Simulation summary

revTPSS predicts that Ba2PbTiO6 (space group Pmm2) (-1.2% uniaxial strain along [100]) has a computed smallest direct gap of 0.965 eV.
HSE06@PBE predicts that a 2D slab of SiP (silicon phosphide) (biaxially strained in plane by -2%) has a computed smallest direct gap of 2.702 eV.
GW (G0W0@LDA) gives InI (indium(I) iodide) (space group Cmcm) a computed smallest direct gap of 2.094 eV.
PBE0@PBE predicts that a 2D slab of SnPtS₂Se₂ has a computed smallest direct gap of 2.712 eV.
GW (G0W0@PBE) predicts that LiNO3 (space group R3m) has a computed smallest direct gap of 6.764 eV.
HSE06 predicts that BaCd2PAs (space group P4mm) has a computed smallest direct gap of 1.135 eV.
rev-vdW-DF2 predicts that SnZnSe₂ (space group P6̄m2) has a computed smallest direct gap of 0.505 eV.
HSE06@PBE predicts that WMoO6 (space group Imma) (+3% biaxial strain in the (001) plane) has a computed smallest direct gap of 1.734 eV.
B3LYP predicts that SiS2 (space group P42/nmc) (on the lattice of GeS2) has a computed smallest direct gap of 3.240 eV.
PBE predicts that a 2D slab of PtSSe has a computed smallest direct gap of 1.661 eV.
PBE+D3(BJ) predicts that As2STe2 (space group R3m) has a computed smallest direct gap of 0.275 eV.
PBEsol predicts that Li₂PNbS₆ (space group R3) has a computed smallest direct gap of 1.115 eV.